First-principles data

Crystal, Space group, Functional, Result
Pb1 Te3 Th1, P21/m, r2SCAN+rVV10, cell volume per atom 34.5 Å³/atom
Ca1 Ga2 O6 Sn1, R-3, r²SCAN, 4s orbital population per Ga atom (occupied states) 0.6; band center ε_4s − E_VBM of occupied Ga states -4.93 eV; 4p orbital population per Ga atom (occupied states) 0.7; band center ε_4p − E_VBM of occupied Ga states -2.82 eV; 5s orbital population per Sn atom (occupied states) 0.6; band center ε_5s − E_VBM of occupied Sn states -5.59 eV